DFT results

Calculations on Nd2Mg3Te5 in P3m1 with r²SCAN+rVV10 (remark: 4f moments left out) yield a net moment of 0.00 μB per atom.